Y2Ru5Al9 in I4/mmm by r2SCAN → mean Bader charge on yttrium atoms 1.53 e, mean Bader charge on ruthenium atoms -3.15 e, mean Bader charge on aluminum atoms 1.41 e